formula & case & theory & calculated minimum direct energy gap [eV] \\
\hline
Ga$_4$Te$_2$SeS & 2D form, uniaxial Δa/a$_0$ = -2%, with a the shortest lattice vector & HSE06@PBE & 2.176 \\